First-principles data

| compound | space group | case | method | remark | result |
|---|---|---|---|---|---|
| IrAsTe (001) surface | P213, cubic | 6.2 Å thick film | HISS | doubtful: it includes the strain energy of another functional's geometry | surface energy γ 1.22 J m-2 |
| W2Al | - | (11-20)-oriented film, ~13 Å thick ({110} of the parent cubic lattice) | HSE06 | - | workfunction 5.05 eV |
| Ba2CN2Br2 | C2/m | (010) surface, 4.6 Å film | LDA | - | calculated bandgap 3.57 eV |
| A15 W3Si | - | - | r2SCAN-L | - | electronic density of states near the Fermi level (within about 0.4 eV) 0.444 states/eV per atom |
| NbRh | - | (101)-oriented film, ≈11 Å thick, Nb → Zr substitution at the outermost Nb sites | HSE06 | - | workfunction 4.12 eV |
| orthorhombic NiGe (110) surface | Pnma, orthorhombic | 8.7 Å thick film | PBEsol | - | workfunction 4.56 eV |
| HfTiAsP | P63mc, hexagonal | point defect Te_P, sublattice concentration 1/8 | r2SCAN+rVV10 | - | electronic density of states near the Fermi level (within about 0.4 eV) 0.370 states/eV per atom |
| ZnAl2O4 spinel | Fd-3m | Ni substituting for Al, 1 in 16 | M05-2X | - | net magnetic moment of the simulation cell (spin only) 1 μB; largest local magnetic moment (spin contribution) 1.397 μB |
| V2N | P42/mnm, tetragonal | - | mBEEF | - | calculated bandgap 0.00 eV |
| TiGeTe4 | Cmc21 | sheet, 2 layers | rVV10 | - | cleavage energy E_cl 0.48 J m-2 |
| TiNiP | Pnma, orthorhombic | point defect Pt_Ni, sublattice concentration 1/8 | SOGGA11 | - | electronic density of states near the Fermi level (within about 0.4 eV) 0.682 states/eV per atom |
| D022 TaPd3 | I4/mmm, tetragonal | point defect Ag_Ta, sublattice concentration 1/9 | r2SCAN | - | length of lattice vector a 3.912 angstrom; unit cell dimension c 7.960 angstrom; ⟨d_NN⟩ (dopant site, 12-fold coordination) 2.830 angstrom; atomic volume change ΔΩ/Ω_0 0.321 % |
| Pb3SrO4 | Cmmm, orthorhombic | - | r2SCAN | - | arithmetic mean of the Voigt and Reuss shear moduli 44.57 GPa; VRH Young's modulus 116.1 GPa; Poisson's ratio ν_H in the Hill approximation 0.302; polycrystalline longitudinal sound velocity 4.155 km s⁻¹; S-wave velocity of the polycrystalline material 2.211 km s⁻¹; elastic-constant Debye temperature T_D 282.7 K |
| Ru3RhAl4 | I4/mmm | - | MS-B86bl | - | electronic density of states near the Fermi level (within about 0.2 eV) 0.559 states/eV per atom |
| CdZrF6 (001) surface | Fm-3m, cubic | 8.4 Å thick film | GW (G₀W₀@r2SCAN) | - | calculated direct gap E_g,dir 10.21 eV |
| Ba2Au4AgSi3 | P-4m2, tetragonal | neutral point defect Ag_Au (site 2 of 3), periodic cell with 30 atoms | WC | - | electronic density of states near the Fermi level (within about 0.4 eV) 0.409 states/eV per atom |
| MgHg2ZnTe4 (11-20) surface | R3m, rhombohedral | 6.8 Å thick film | HLE16 | - | calculated direct gap E_g,dir 1.816 eV |
| Ti2TaMo2 (0001) surface | R-3m, rhombohedral | 13.9 Å thick film | HSE06 | doubtful: it includes the strain energy of another functional's geometry | surface energy γ 2.60 J m-2 |
| MgLaPdSi2 (100) surface | I-4m2, tetragonal | 12.5 Å thick film | r2SCAN | - | surface energy γ 1.44 J m-2 |
| MnPSe4 | C2/m | - | r2SCAN+rVV10 | - | electronic density of states near the Fermi level (within about 0.2 eV) 0.269 states/eV per atom; spin polarization near the Fermi level -5.89 %; largest local magnetic moment (spin contribution) 3.123 μB |
| TaPtAl | F-43m, cubic | neutral point defect Pt_Ta, vs. pure elements, 24 atoms/cell | r2SCAN | - | defect formation enthalpy ΔH_f 2.67 eV |
| PdNiAu6 | I4/mmm, tetragonal | - | r2SCAN | - | bulk elastic modulus 162 GPa |
| La4Zn2In | R-3m | - | SevenNet-0 (machine-learned potential) | without LO-TO splitting | maximum zone-center phonon frequency (no LO-TO splitting) 103 cm^-1 |
| NbW3S6Te2 | Cm, monoclinic | neutral point defect V_S (site 2 of 6), vs. pure elements, 24 atoms/cell | MACE-MPA-0 (machine-learned potential) | doubtful: it includes the strain energy of another functional's geometry | defect formation enthalpy ΔH_f 2.31 eV |